When Cu1 Eu1 F1 S1 (space group P4/nmm, No. 129) is calculated with r2SCAN, the magnitude of CQ(Cu) is 1.01 MHz, the highest nuclear quadrupole resonance frequency of copper is 0.507 MHz, the sulfur electric field gradient (Vzz) is 0.116 ×10²¹ V/m², the quadrupole asymmetry parameter for sulfur is 0.00, the magnitude of CQ(S) is 0.194 MHz and the highest nuclear quadrupole resonance frequency of sulfur is 0.097 MHz.

We ran r2SCAN on Ba1 Cl2 Eu1 H2 O2 (space group P3m1, No. 156) and found that its magnitude of CQ(Eu) is 319 MHz and its highest nuclear quadrupole resonance frequency of europium is 95.8 MHz.

We ran r2SCAN on LaAg2BiO2S2 (space group P4mm) and found that its magnitude of CQ(O) is 3.48 MHz and its highest nuclear quadrupole resonance frequency of oxygen is 0.948 MHz.

We ran r2SCAN on Na2Ni2USe4 (space group P-1) and found that its magnitude of CQ(Ni) is 23.3 MHz and its highest nuclear quadrupole resonance frequency of nickel is 12.6 MHz.

We ran r2SCAN+rVV10 on C7H7Cl2NO2S (space group P-1) and found that its magnitude of CQ(S) is 8.66 MHz and its highest nuclear quadrupole resonance frequency of sulfur is 4.43 MHz.

We ran r2SCAN+rVV10 on Br4 H2 K1 Rb1 (space group I422, No. 97) and found that its magnitude of CQ(K) is 0.668 MHz, its highest nuclear quadrupole resonance frequency of potassium is 0.334 MHz, its hydrogen electric field gradient (Vzz) is 0.49 ×10²¹ V/m², its quadrupole asymmetry parameter for hydrogen is 0.03, its magnitude of CQ(H) is 0.034 MHz and its highest nuclear quadrupole resonance frequency of hydrogen is 0.026 MHz.

We ran r2SCAN+U on Cl5 Na1 Np1 Rb1 (space group C2/c, No. 15) and found that its magnitude of CQ(Na) is 1.46 MHz and its highest nuclear quadrupole resonance frequency of sodium is 0.728 MHz.

We ran r2SCAN on Hf1 Ni4 Si2 (space group P42/mnm, No. 136) and found that its magnitude of CQ(Ni) is 3.07 MHz, its highest nuclear quadrupole resonance frequency of nickel is 1.54 MHz, its silicon electric field gradient (Vzz) is -1.21 ×10²¹ V/m² and its quadrupole asymmetry parameter for silicon is 0.27.

When Ag3 Ga1 In4 La2 (space group P-4m2, No. 115) is calculated with r2SCAN, the magnitude of CQ(Ga) is 18.3 MHz and the highest nuclear quadrupole resonance frequency of gallium is 9.17 MHz.

When H4 Mg1 Sr1 (space group Cmc21, No. 36) is calculated with r2SCAN, the magnitude of CQ(Mg) is 4.37 MHz and the highest nuclear quadrupole resonance frequency of magnesium is 1.17 MHz.

When Ir3 La2 P4 Zn1 (space group P-4m2, No. 115) is calculated with r2SCAN, the magnitude of CQ(Zn) is 3.37 MHz and the highest nuclear quadrupole resonance frequency of zinc is 1.01 MHz.

When Co1 Ni2 (space group I4/mmm, No. 139) is calculated with r2SCAN, the magnitude of CQ(Ni) is 2.14 MHz and the highest nuclear quadrupole resonance frequency of nickel is 1.07 MHz.

We ran r2SCAN on Mg2Cu2Ga3 (space group C2/m) and found that its magnitude of CQ(Cu) is 9.28 MHz and its highest nuclear quadrupole resonance frequency of copper is 4.80 MHz.

When Al3 Ni4 Ti1 (space group P4/mmm, No. 123) is calculated with r2SCAN, the magnitude of CQ(Ni) is 3.81 MHz and the highest nuclear quadrupole resonance frequency of nickel is 1.91 MHz.

When Al1 Cu1 Sr1 (space group P4/nmm, No. 129) is calculated with r2SCAN, the magnitude of CQ(Cu) is 5.27 MHz, the highest nuclear quadrupole resonance frequency of copper is 2.63 MHz, the aluminum electric field gradient (Vzz) is -0.57 ×10²¹ V/m², the quadrupole asymmetry parameter for aluminum is 0.00, the magnitude of CQ(Al) is 2.03 MHz and the highest nuclear quadrupole resonance frequency of aluminum is 0.608 MHz.

We ran r2SCAN+rVV10 on Ba2AlZrS5 (space group Cmc21) and found that its magnitude of CQ(Zr) is 8.89 MHz and its highest nuclear quadrupole resonance frequency of zirconium is 2.66 MHz.